{"formula": "gaseous RuH3", "case": "name: ruthenium trihydride", "xc": "ωB97M-V//ωB97X-D3(BJ)", "remark": "not checked against measurements", "vertical ionisation energy (VIE) [eV]": 8.92, "first adiabatic ionization energy (cation relaxes to a rearranged structure) [eV]": 7.67, "EA_vert [eV]": 0.91}
{"formula": "gaseous IrFCl", "case": "name: chlorofluoroiridium", "xc": "r2SCAN-D4//ωB97X-D3(BJ)", "remark": "not checked against measurements", "vertical ionisation energy (VIE) [eV]": 10.01, "adiabatic IE [eV]": 9.97, "EA_vert [eV]": 2.59, "AEA [eV]": 2.68, "vertical detachment energy (VDE) of the anion [eV]": 2.80}
{"formula": "gaseous Ru(PF3)4", "case": "name: tetrakis(trifluorophosphine)ruthenium", "xc": "PBE0-D3(BJ)//ωB97X-D3(BJ)", "remark": "not checked against measurements", "vertical ionisation energy (VIE) [eV]": 8.46, "adiabatic IE [eV]": 7.43, "EA_vert [eV]": 1.87, "AEA [eV]": 2.92, "vertical detachment energy (VDE) of the anion [eV]": 3.92}
{"formula": "gaseous MnMe2", "case": "name: dimethylmanganese", "xc": "r2SCAN-D4//ωB97X-D3(BJ)", "vertical ionisation energy (VIE) [eV]": 8.31}
{"formula": "gaseous MoO2Cl2(py)", "case": "name: dichlorodioxo(pyridine)molybdenum", "xc": "PBE0-D3(BJ)//ωB97X-D3(BJ)", "remark": "not checked against measurements", "vertical ionisation energy (VIE) [eV]": 10.01, "first adiabatic ionization energy (cation relaxes to a rearranged structure) [eV]": 9.09, "EA_vert [eV]": 1.67, "AEA [eV]": 2.16, "vertical detachment energy (VDE) of the anion [eV]": 2.54}
{"formula": "gaseous ReI", "case": "name: rhenium monoiodide", "xc": "B2GP-PLYP-D3(BJ)//ωB97X-D3(BJ)", "remark": "not checked against measurements; a ground state's spin is unsure", "vertical ionisation energy (VIE) [eV]": 7.51, "adiabatic IE [eV]": 7.37, "AEA [eV]": 1.99}
{"formula": "gaseous AlH2(OiPr)", "case": "name: dihydrido(isopropoxo)aluminium", "xc": "PBE0-D3(BJ)//ωB97X-D3(BJ)", "remark": "not checked against measurements", "vertical ionisation energy (VIE) [eV]": 10.01, "adiabatic IE [eV]": 9.25, "AEA [eV]": 0.26, "vertical detachment energy (VDE) of the anion [eV]": 1.03}
{"formula": "gaseous TiF3(OH)", "case": "name: trifluoro(hydroxo)titanium", "xc": "r2SCAN-D4//ωB97X-D3(BJ)", "remark": "not checked against measurements", "vertical ionisation energy (VIE) [eV]": 12.72, "adiabatic IE [eV]": 11.94, "EA_vert [eV]": 0.32, "AEA [eV]": 0.80, "vertical detachment energy (VDE) of the anion [eV]": 1.64}
{"formula": "gaseous SnCl2(C2H4)", "case": "name: dichloro(ethylene)tin", "xc": "ωB97M-V//ωB97X-D3(BJ)", "remark": "not checked against measurements", "vertical ionisation energy (VIE) [eV]": 9.46, "adiabatic IE [eV]": 8.95, "EA_vert [eV]": 0.57, "adiabatic electron affinity (anion is a weakly bound complex of fragments) [eV]": 1.41, "anion vertical detachment energy (anion consists of loosely bound fragments) [eV]": 1.85}
{"formula": "gaseous GeS", "case": "name: germanium monosulfide", "xc": "PBE0-D3(BJ)//ωB97X-D3(BJ)", "vertical ionisation energy (VIE) [eV]": 10.17}
{"formula": "gaseous GeCl2(OH2)", "case": "name: aquadichlorogermanium", "xc": "ωB97M-V//ωB97X-D3(BJ)", "remark": "not checked against measurements", "vertical ionisation energy (VIE) [eV]": 9.90, "adiabatic IE [eV]": 9.13, "adiabatic electron affinity (anion is a weakly bound complex of fragments) [eV]": 1.31, "anion vertical detachment energy (anion consists of loosely bound fragments) [eV]": 2.05}
{"formula": "gaseous GaH2(OiPr)", "case": "name: dihydrido(isopropoxo)gallium", "xc": "r2SCAN-D4//ωB97X-D3(BJ)", "remark": "not checked against measurements", "vertical ionisation energy (VIE) [eV]": 9.65, "adiabatic IE [eV]": 8.87, "AEA [eV]": 0.41, "vertical detachment energy (VDE) of the anion [eV]": 1.24}